DFT results

## KCr2Te2 (space group I4/mmm)
DFT (PBE) results
maximum on-site magnetic moment: 3.28 Bohr magnetons
μ_0M_s: 0.00 T
magnitude of the spin polarisation P at the Fermi energy: 0.0 %
ferromagnetic stabilization energy relative to the lowest competing magnetic order: -436.4 meV per magnetic atom